Compound; Theory; Shortest bond from adsorbate B to surface Ta [Å]; Shortest bond from adsorbate C to surface Si [Å]; Shortest bond from adsorbate C to surface Ta [Å]; B-C bond length within the adsorbate [Å]
BC adsorbed on the (10-12) facet of TaSi2 with Si as the terminating layer; rev-vdW-DF2; 2.29; 1.88; 2.30; 1.51